{"compound": "In2Te2Se", "space_group": "No. 9", "system": "temperature: 300", "method": "Boltzmann equation in the hybrid HSE06", "average lattice thermal conductivity at 300 K from the Boltzmann transport equation (HSE06) [W m⁻¹ K⁻¹]": 1.83, "lattice thermal conductivity along the least conductive direction at 300 K (BTE, HSE06) [W m⁻¹ K⁻¹]": 1.50, "highest-to-lowest directional ratio of lattice thermal conductivity κl at 300 K obtained by solving the BTE with HSE06": 1.54, "mean frequency-normalised phonon linewidth at 300 K from HSE06 Boltzmann transport [%]": 1.88, "wave-like tunneling fraction of κL at 300 K from the Boltzmann transport equation with HSE06 [%]": 3.51}
{"compound": "CaAuGa", "space_group": "No. 62", "method": "r2SCAN, intrinsic part, bands filled at 300 K", "unconventional spin Hall conductivity (r²SCAN, spin polarisation along the spin flow) [ħ/e S/cm]": 237, "spin-Hall conductivity (SHC) at the r²SCAN level [ħ/e S/cm]": 265}